First-principles data

ωB97M-V/SMD//B3LYP-D4 with no outer waters gives [HfF(OH)₂(H₂O)₄]⁺ dissolved in water (pentagonal bipyramidal, S = 0) a Wiberg bond order from Hf to F of 0.66, a Wiberg bond order from Hf to hydroxide of 0.82, a lowest Wiberg bond order from Hf to water of 0.31 and a highest Wiberg bond order from Hf to water of 0.36.